Computed values

scission by HF(aq) with H₃PO₄(aq) of the Si–N bond in the Si(NH₂)F₂-NHSiH₃ cluster model of SiN_x, 3 further explicit waters, etchant at 1 mol/L, its parts already together, associative path; LC-ωPBE-D3(BJ)/SMD//B3LYP-D4 (remark: this method missed its lab check); free energy ΔG of the fourth reaction intermediate referenced to infinitely separated reactants (adduct, 25 °C): -24.2 kJ mol⁻¹; Gibbs energy of the fifth transition state relative to the separated reactants (Si-O forms, 25 °C): -16.8 kJ/mol; relative Gibbs energy of intermediate 5 (adduct, 25 °C, separated reactants = 0): -86.0 kJ mol⁻¹; Gibbs energy of the sixth transition state relative to the separated reactants (Si-N breaks and H transfer, 25 °C): -38.2 kJ/mol; ΔG of the product complex vs. separated reactants (25 °C): -86.7 kJ mol⁻¹